the reactant complex of the gas-phase protolysis Hf(CH3O)4 + N2H4 → Hf(NH2NH)(CH3O)3 + CH3OH, singlet / ωB97X-D3(BJ) / r_H–O (bond formed during the reaction) 2.12 angstrom / H-O MBO (bond formed on reaction) 0.04